Computed values

Compound & Space group & Case & Functional & Remark & Result \\
\hline
H_i in low-density a-InGaZnO4 (ρ = 5.53 g/cm³) & - & 168-atom sample no. 8 & HSE06 (relaxed in HSE06) + transition-state theory with r2SCAN prefactors & a learned potential made the glass; the activation energy is too high, to judge by measurements & log₁₀(D / cm² s⁻¹) in charge state +1 at 100 °C -19.9; log₁₀(D / cm² s⁻¹) in charge state +1 at 200 °C -15.9; log₁₀(D / cm² s⁻¹) in charge state +1 at 300 °C -13.2; log₁₀(D / cm² s⁻¹) in charge state +1 at 400 °C -11.4 \\
Si(110) surface covered with adsorbed hydrogen & - & reaction GeH4(g) + H* → GeH3* + H2(g) (exchange with a surface group; the molecule's Ge atom gives one of its own H atoms to the leaving group, and takes the surface's) at a surface Si atom, 1.25 nm² cell & HSE06-D3(BJ)//r2SCAN+rVV10 & not checked against measurements & activation energy with respect to the adsorbed reactant 2.15 eV; relative energy of the transition state (zero = separated reactants) 1.93 eV; reverse activation barrier measured from the adsorbed final state 2.31 eV; max(E_j − E_i) over all states i and later states j of the reaction path, including the desorbed state 2.15 eV \\
amorphous 2:1:3 indium-gallium-zinc oxide & - & Zn atom (neighbours O at 1.93, 1.93, 1.98 and 2.01 Å; nearest metal Zn at 2.84 Å; 4.86 Å from the defect) at an O vacancy (charge +1; the missing O was bonded to 1 In and 2 Zn; nearest metals In at 1.4 Å, Zn at 2.5 Å, Zn at 2.8 Å, In at 3.0 Å and Zn at 3.2 Å) & r²SCAN & not checked against measurements; a learned potential made the glass; the isotropic part lacks core polarization; this form is never the stable one in HSE06 & isotropic ⁶⁷Zn hyperfine coupling constant 18.8 MHz; smallest-magnitude principal component of the zinc-67 hyperfine interaction 17.2 MHz; ⁶⁷Zn hyperfine coupling A_yy (intermediate-magnitude principal value) 17.5 MHz; principal ⁶⁷Zn HFCC (largest in magnitude) 21.7 MHz \\
pristine (0001) face of the α polymorph of Al2O3 & - & ordered monolayer of the thiol C8H18S (R-SH → RS* + H*, R = octyl, H* on a surface anion), 5.11 molecules per nm², 1 per cell & r2SCAN+rVV10 on rev-vdW-DF2 geometries & not checked against measurements & average reaction energy per adsorbate (uncoated surface and gas as reference, negative = favourable) -2.10 eV \\
Pt(111)/wz-Ga0.67Sc0.33N(0001)/Pt(111) heterostructure under short-circuit conditions & - & 8 cation planes thick, ordered alloy with zigzag chains of the rarer cation, fcc Pt strained to fit the film, abrupt single-domain model & RPBE on r2SCAN+rVV10 geometries & the same calculation in HSE06 missed its lab check & electron barrier height for polarization directed away from the interface 1.92 eV; electron SBH at the interface on the head side of the polarization vector 2.18 eV; Schottky barrier for holes Φ_Bp (P away from the contact) 1.27 eV; φ_Bp at the interface where P points from the film into the electrode 1.01 eV \\
B–B pair (neutral atoms, isolated) & - & lowest electronic state found, relative to the separate atoms & scalar-relativistic MP2 & not checked against measurements & interaction potential at an internuclear distance of 1.2 Å -0.372 eV; interaction potential at an internuclear distance of 1.3 Å -2.066 eV \\
clean Mo(110) & - & MoCl5 adsorbed on a full inhibitor layer of 1-octanethiol (bound by OctSH → C8H17S* + ½ H2; 5.9 per nm²), less one molecule per cell,, 1.54 nm² cell & transition-state theory on rev-vdW-DF2//r2SCAN+rVV10 & not checked against measurements; each molecule is taken to wait as the bound ion; it binds more strongly between the inhibitors; the adsorbed precursor is ionized, so this holds only at about one per cell; the reference layer relaxed to a lower form; with estimated vibrations & Arrhenius activation energy E_a,des for desorption of the intact molecule, T = 400 °C 1.08 eV; decadic logarithm of the molecular desorption rate constant in s⁻¹ at 250 °C 6.4; decadic logarithm of the molecular desorption rate constant in s⁻¹ at 400 °C 8.8; decadic logarithm of the molecular desorption rate constant in s⁻¹ at 550 °C 10.2 \\
adsorbed HCN on Al-terminated Al3Ta(110) & - & - & RPBE//rev-vdW-DF2 & the same calculation in rev-vdW-DF2 missed its lab check on binding energies & G_ads (harmonic), 10 Pa, 200 °C 0.67 eV; G_ads (harmonic), 10 Pa, 300 °C 0.93 eV; G_ads (harmonic), 10 Pa, 400 °C 1.19 eV \\
HfZrO4 & P21 & W on Hf's site, an ordered alloy, with the pure elements as reservoirs & HSE06 & a hybrid suits this metal reservoir poorly; not checked against measurements & formation energy at the VBM for charge state -2 15.97 eV; formation energy at the VBM for charge state -3 21.00 eV; formation energy at the VBM for charge state -4 26.17 eV \\
gaseous Ir(OAc)3 & - & name: tris(acetato)iridium & ωB97M-V//ωB97X-D3(BJ) & - & Ir 5d character of the vertically ionized orbital 80 %; O 2p character of the vertically ionized orbital 15 %; RMS radius of the vertically ionized orbital 1.3 Å \\
amorphous In-Ga-Zn oxide (In:Ga:Zn = 2:1:2) & - & O atom (bonded to 2 In, 1 Ga and 1 Zn; 2.60 Å from the defect) at an O vacancy (charge 0; the missing O was bonded to 1 In, 1 Ga and 2 Zn; nearest metals Zn at 1.6 Å, Ga at 1.8 Å, Zn at 1.8 Å, In at 2.9 Å and Zn at 3.4 Å) & LAK on r2SCAN geometries & such values missed their lab check; a learned potential made the glass & ¹⁷O C_Q 1.57 MHz \\
Ta2C & P-3m1 & Ru migration by the vacancy mechanism, on Ta's site, paired with a vacancy of Ta & RPBE on r2SCAN geometries & not checked against measurements; a structure wasn't relaxed in its final electronic state; activation energies built on it missed their lab check & in-plane migration barrier, (001) plane 2.84 eV; upper bound on the 3D migration barrier 3.42 eV; energy of the highest solute–vacancy exchange transition state above the lowest-energy solute–vacancy pair 2.84 eV \\
RhAl(001)/PbTiO3(001)/RhAl(001) capacitor (P4mm film, Rh-terminated electrodes) under short-circuit boundary conditions & - & 16 cation planes thick, ending in TiO2 below and PbO above, CsCl-type RhAl strained to fit the film, abrupt single-domain model, polarized toward the top interface & TASK on r2SCAN+rVV10 geometries & not checked against measurements; the electrode is strained by up to 7.8% & out-of-plane electric field in the film (negative when opposite to the polarization) -1.3 MV/cm \\
reaction Rh(cod)(Cp)* + H* → Rh(cod)* + CpH* on Rh(111) & - & cod: 1,5-cyclooctadiene & optB88-vdW//rev-vdW-DF2 & this method puts whole depositions too far uphill & reaction energy relative to isolated adsorbed species, without coadsorbate interactions -1.56 eV \\
gas-phase dissociative ionization e⁻ + Al(NMe3) → Al⁺ + NMe3 + 2 e⁻ & - & - & ωB97M-V//ωB97X-D3(BJ) & not checked against measurements; unsure, as CCSD(T) disagrees & E_th (thermochemical, 0 K) 6.22 eV \\
O vacancy capturing one H in amorphous In-Ga-O (In:Ga = 3:1) & - & - & DD-PBE0 & a learned potential made the glass; not checked against measurements; leaves out levels buried in the valence band; some of its traps are shallow in r2SCAN, and may ionise in a larger cell & SD over sites of the filled KS defect level, q = -1 0.40 eV \\
high-pressure monoclinic NbS3 & - & r2SCAN structure, axes b < a < c & r2SCAN + spin-orbit coupling + Boltzmann transport with a constant mean free path & the same calculation in r2SCAN missed its lab check; without dispersion, so weakly bound layers or chains may lie too far apart; so anisotropic that a polycrystal's value can lie far from the mean; numerically unsure, as it hardly conducts in one direction & Hall carrier concentration n_H at 295 K (from the magnitude of the mean R_H) 0.252 ×10²² cm⁻³ \\
fluorite-type CoSi2 & Fm-3m & Si on Co's site & PBEsol & not checked against measurements & defect relaxation volume 7.6 Å³; slope of the defect formation energy versus biaxial strain in the (001) plane (tensile positive) -72 meV/%; dE_f/dε (uniaxial stress ∥ [100], tensile ε > 0) -22 meV/% \\
(101)-oriented α-cristobalite SiO2 with a single-silanol surface concentration of 4.9 × 10¹⁴ cm⁻² & - & F atom (in a molecule with no bond to the surface; bonded to C; one of 3 alike) of intact adsorbed CF3COOH, coverage 0.61 per nm² & r2SCAN+rVV10 & - & bonded F–C distance 1.33 Å; height above the topmost non-hydrogen atom of the adsorbate-free surface 2.1 Å \\
bare Mo(110) versus amorphous Si3N4 with 4.3 NH2 and 4.3 NH per nm² & - & initial uptake of MoO2Cl2 after the inhibitor benzotriazole (100 Pa; a layer with a one-molecule gap in each cell wherever it stays), precursor at 10 Pa & transition-state theory on rev-vdW-DF2//r2SCAN+rVV10 (no better than guessing on published processes) & this method missed its lab check on sticking probabilities; first steps on ideal surfaces, not a film's selectivity; one patch of a glass that a learned potential made; the limits are for a further step that takes 1 s or no time; the slab has a lower form; this approach missed its lab check on selectivity; uptake on Mo(110) may be too high; uptake on Si3N4 may be too low & lower bound on the uptake rate on Mo(110) relative to that on Si3N4 at 250 °C, as log10 6.8; lower bound on the uptake rate on Mo(110) relative to that on Si3N4 at 400 °C, as log10 6.3; lower bound on the uptake rate on Mo(110) relative to that on Si3N4 at 550 °C, as log10 5.8; upper limit of the common logarithm of the uptake rate on Mo(110) divided by that on Si3N4, 250 °C 9.9; upper limit of the common logarithm of the uptake rate on Mo(110) divided by that on Si3N4, 400 °C 8.6; upper limit of the common logarithm of the uptake rate on Mo(110) divided by that on Si3N4, 550 °C 7.8 \\
wurtzite AlN with B on 16.7% of the cation sites & - & (0001) film at -2% biaxial strain, one quasi-random Al40B8N48 cell & r2SCAN+rVV10 & - & average Born effective charge of Al perpendicular to the c axis 2.54 e; average Born effective charge of Al along the c axis 2.69 e; average Born effective charge of B perpendicular to the c axis 2.28 e; average Born effective charge of B along the c axis 2.39 e; average Born effective charge of N perpendicular to the c axis -2.49 e; average Born effective charge of N along the c axis -2.64 e \\
sinoite (Si2N2O) & - & fluorine–hydrogen complex (F_O–H_i), charge -1, spin 1/2, about Cs symmetry, nucleus: O with 2 Si at 1.63 Å, 3.66 Å from the atom with the most spin & HSE06 & this charge is never the stable one & isotropic ¹⁷O hyperfine constant A_iso -3.59 MHz; ¹⁷O anisotropic hfi parameter (A∥ − a)/2 -1.68 MHz; electric quadrupole interaction constant eQV_zz/h of O-17 -5.08 MHz; electric field gradient asymmetry parameter 0.13; spin-up minus spin-down electron count in the atom's Voronoi cell 0.009 electrons; p-projected spin magnetization within the atom's PAW sphere 0.007 electrons \\
a-InGaO (In:Ga = 1:5) & - & Ga atom (bonded to 4 O; 3.94 Å from the defect) at an O vacancy (charge 0; the missing O was bonded to 1 In and 2 Ga; nearest metals In at 1.5 Å, Ga at 1.8 Å, Ga at 2.5 Å, Ga at 3.4 Å and Ga at 3.7 Å) & r²SCAN & such values missed their lab check; a learned potential made the glass & ⁷¹Ga quadrupolar coupling constant C_Q 14.0 MHz; quadrupolar asymmetry parameter η_Q 0.71 \\
bond-breaking step that turns adsorbed SiH3CH3 into adsorbed SiH2CH3 plus hydrogen adatom on Co/Si-terminated CoSi(100) & - & - & harmonic transition-state theory on r2SCAN+rVV10//rev-vdW-DF2 & the same calculation in rev-vdW-DF2 missed its lab check on barriers; it probably has a faster way to split; the slab's lower magnetic state isn't used & log10(k_f/s⁻¹) at 200 °C 11.3; log10(k_f/s⁻¹) at 300 °C 11.7; log10(k_f/s⁻¹) at 400 °C 11.9; log10 k_b (s⁻¹ per site, unit coverages) at 300 °C 8.7; log10 of the reactive sticking coefficient at 300 °C 0.0 \\
BuNH2 adsorbed on Co(0001), with a full layer of H in fcc hollows & - & coverage 1.19 per nm², intact & r2SCAN+rVV10 & - & adsorption-induced deformation energy of the surface 0.40 eV; adsorbate preparation energy 0.05 eV; E_int between the deformed adsorbate and surface -1.03 eV; E_ads,nl (nonlocal dispersion part of the adsorption energy) -0.43 eV \\
gas-phase reaction InH2Et → InH3 + C2H4 & - & - & ωB97M-V//PBE0-D3(BJ) & not checked against measurements & reaction enthalpy change, ΔH_rxn (298 K) 97.6 kJ mol⁻¹; reaction Gibbs free energy at 298 K and 1 bar 61 kJ mol⁻¹; reaction Gibbs free energy at 500 K and 1 bar 35 kJ mol⁻¹; reaction Gibbs free energy at 700 K and 1 bar 10 kJ mol⁻¹ \\
clean Cu(111) & - & reaction SiMe3(NHSiMe3) → SiMe3* + NHSiMe3* (SiMe3(NHSiMe3) = hexamethyldisilazane), 0.88 nm² cell, gas at 10 Pa & transition-state theory on r2SCAN+rVV10 & this method missed its lab check on sticking probabilities; crowded by its periodic images; with estimated vibrations & log10 of the prefactor of the reaction from the adsorbed state in s⁻¹ at 250 °C 10.0; log10 of the forward rate constant from the adsorbed state (s⁻¹) at 250 °C -4.7 \\
P-doped Si3Ge (P-4m2, 2.08% of Ge sites substituted, 2.5×10²⁰ cm⁻³) & - & ordered alloy, periodic array of neutral dopants, at the undoped r2SCAN lattice, no spin-orbit coupling & LAK on r2SCAN geometries & the same calculation in HSE06 missed its lab check & optical effective mass for the same electron doping modeled by a rigid Fermi-level shift in the undoped host 0.450 m_0; unscreened intraband plasma energy ħω_p of the dopant-free host with the Fermi level rigidly shifted to the same electron density 0.877 eV \\
bulk ZnO (P63mc) in which molybdenum occupies 6.25% of the zinc positions (impurity density 2.6×10²¹ cm⁻³) & - & periodic array of neutral dopants, at the undoped r2SCAN lattice, no spin-orbit coupling & r²SCAN & not checked against measurements & mean energy of the lowest minority-spin Mo d level in the conduction band (above the valence band edge) 3.88 eV; bottom of the lowest minority-spin Mo d level in the conduction band (above the valence band edge) 3.73 eV; top of the lowest minority-spin Mo d level in the conduction band (above the valence band edge) 4.05 eV; filling of the lowest minority-spin Mo d level in the conduction band 0.0 %; share on Mo of the lowest minority-spin Mo d level in the conduction band 71 % \\
periclase (MgO) & - & rhodium replacing magnesium, charge +1, no free-carrier scattering, 1e20 defects/cm³ & PBEsol (partly with r2SCAN force constants) + T-matrix and Boltzmann transport & the same calculation in r2SCAN missed its lab check on dopants that give free carriers; the defect's scattering is probably a little low & lattice contribution to thermal conductivity at 300 K including boundary scattering with L_b = 20 nm 17.2 W/(m·K); lattice contribution to thermal conductivity at 300 K including boundary scattering with L_b = 100 nm 26.3 W/(m·K); lattice contribution to thermal conductivity at 300 K including boundary scattering with L_b = 1000 nm 34.2 W/(m·K) \\
SiI2N(CH3)2_ads → SiIN(CH3)2_ads + I_ads on silicon-terminated Mo3Si(110) & - & - & RPBE//rev-vdW-DF2 & the saddle has no imaginary mode on a rigid slab & forward activation barrier from the adsorbed reactant 0.08 eV \\
hydrogenated silicon nitride glass (SiN:H, H atomic fraction 20%) represented by Si44N62H26 & - & one HF molecule, at one cell's lowest site, centred 2.15 Å from the nearest atom of the undisturbed glass, closest contact H to N 1.58 Å, at rest & r2SCAN+rVV10 & the glass is a bond-switching model; for the intact gas, which may also react with the glass & sum of the net Bader charges of the molecule's atoms -0.10 e; separation of the bonded atoms in the molecule 1.004 Å; max. glass-atom displacement 0.13 Å; glass deformation energy E_def 0.10 eV \\